First-principles data

formula  space group  method  remark  harmonic mean of the directional hole effective masses [m_e]
CaSiSeO6  P312  PBEsol  doubtful  4.294